Simulation summary

[MACE-MPA-0 (machine-learned potential)] TiMoC [R3m]: lowest Γ-point phonon frequency excluding acoustic modes (imaginary reported as negative) = 152.9 1/cm